Calculated properties

La2Ni4AuSb3 (P-4m2, #115); WC; electronic density of states near the Fermi level (within about 0.4 eV): 0.597 states/eV per atom
stannite-type CZTSe, cobalt atom occupying a copper lattice site (Co_Cu), 1 out of 8; r2SCAN meta-GGA; lattice parameter a: 5.717 Å; c: 11.39 Å; average nearest-neighbor distance at the 4-coordinate dopant site: 2.409 Å; relative variation of the volume per atom: 0.724 %
Ni3Sn4 (R-3m), (10-11) surface, 10.5 Å film; HSE06 hybrid DFT; calculated E_gap: 0.00 eV; vs experimental value: bulk Ni3Sn4 (C2/m): band gap = 0 eV (metallic, no gap)
NiB4 (R-3m), (11-20) surface, 8.7 Å film; HSE06 hybrid DFT (remark: doubtful: it includes the strain energy of another functional's geometry); surface formation energy: 2.56 J m⁻²
Y3Sc2 (R-3m, #166), neutral scandium vacancy defect (Vac_Sc), 35-site supercell, μ_Y at the Y-rich limit; HSE06 hybrid DFT (remark: doubtful: it includes the strain energy of another functional's geometry); defect formation enthalpy ΔHf: 1.95 eV
Ag2Te3S (Cc, #9); DFT (PBEsol); volume per atom: 23.9 Å³/atom
Y3Zr3TaN8 (R-3m, #166), neutral tantalum interstitial (Ta_i), supercell of 60 atoms; r2SCAN meta-GGA; maximum change in position of a host atom: 0.308 Å
zinc metasilicate (ZnSiO3) (R3m, #160); GW (G0W0@r²SCAN); calculated largest eigenvalue gap in the neighborhood of the Fermi level: 4.407 eV; calculated occupied-unoccupied gap: 4.407 eV
RhPdZnGa (P4mm, #99), neutral rhodium on the palladium site (Rh_Pd), supercell of 32 atoms; HISS; electronic density of states near the Fermi level (within about 0.4 eV): 0.203 states/eV per atom
InGa3Al4Se8 (P3m1), neutral Ga vacancy (site 3 of 3), 48-atom cell, from the pure elements; GAM (remark: doubtful: it includes the strain energy of another functional's geometry); defect formation enthalpy ΔHf: 1.42 eV
GaAlAsSb (100) surface (Pmm2, #25), film thickness 6.3 Å; HISS; IP: 5.30 eV
Sc4RhPdGa2 (R-3m, #166), tungsten atom occupying a scandium lattice site (W_Sc) (next to 4 Ga, 3 Pd and 1 Rh), 1 out of 16; r²SCAN-L; electronic density of states near the Fermi level (within about 0.4 eV): 0.614 states/eV per atom
TaCo4Ga3 (100) surface (I4/mmm, #139), film thickness 6.1 Å; HISS; electronic density of states near the Fermi level (within about 0.2 eV): 0.183 states/eV per atom; electron spin polarization in an energy window around EF: 25.68 %; maximum site-projected spin moment: 1.861 Bohr magnetons
SrInAlS4 (P4/nbm); HSE06 hybrid DFT; E_form: -1.42 eV atom⁻¹
manganese aluminum (MnAl) (P4/mmm, #123); DFT (PBEsol); lattice parameter a: 2.729 Å; c: 3.423 Å; density: 5.336 g/cm^3; average nearest-neighbour interatomic distance: 2.579 Å; min. internuclear distance: 2.579 Å; vs experimental value: a = 2.77, c = 3.54 Å (τ, tetragonally distorted CsCl type); MnAl (τ (L1_0), P4/mmm): density = 5.2 g/cm³
Cs2TcBr4I2 (I4/mmm); r2SCAN meta-GGA; E_form: -1.20 eV atom⁻¹
Ti2AlC (R3m, #160); r2SCAN meta-GGA; lattice parameter a: 3.049 Å; c: 20.67 Å
NiPt (P3m1), (11-20) surface, 5.3 Å film; DFT (PBEsol); work function: 5.12 eV
cubic potassium bismuthide, silicon atom occupying a bismuth lattice site (Si_Bi), 1 out of 8; DFT (PBEsol); energy of substitution: 2.75 eV
K4BeAs2 (R-3m, #166), neutral beryllium vacancy defect (Vac_Be), supercell of 49 atoms; r2SCAN meta-GGA; calculated largest eigenvalue gap in the neighborhood of the Fermi level: 0.694 eV; calculated occupied-unoccupied gap: 0.675 eV
FeNiZn2 (110) surface (P4/mmm, #123), film thickness 3.7 Å; DFT-LDA; work function: 4.13 eV
GeSi7 (R3m, #160), aluminum atom occupying a silicon lattice site (Al_Si) (site 12 of 14), 1 out of 42; MACE-MPA-0 (machine-learned potential); energy of substitution: 0.39 eV
Nb3MoAl2C2 (P3m1, #156), chromium atom occupying a niobium lattice site (Cr_Nb) (site 1 of 3), 1 out of 12; WC (remark: doubtful: it includes the strain energy of another functional's geometry); energy of substitution: 1.21 eV
NaCl-type cadmium sulfide, tin atom occupying a sulfur lattice site (Sn_S), 1 out of 16; HSE06 hybrid DFT (remark: doubtful: the moment doesn't fit the electron count, so bands are partly filled on this k-mesh); calculated largest eigenvalue gap in the neighborhood of the Fermi level: 0.333 eV; calculated occupied-unoccupied gap: 0.000 eV; net spin magnetisation per cell: 2.714 Bohr magnetons; maximum site-projected spin moment: 0.675 Bohr magnetons; vs experimental value: undoped CdS (wurtzite, zincblende): band gap = 2.42 eV (300 K, direct)